compound	symmetry	theory	result	experiment
trigonal Cd2SSe	P3m1	PBEsol	E_f -0.58 eV per atom	-
tetragonal manganese platinum antimonide MnPtSb	P4_2/mmc	SCAN	magnetic moment per atom 1.52 Bohr magnetons per atom	MnPtSb (C1_b half-Heusler, F-43m): saturation moment per atom = 1.33 μB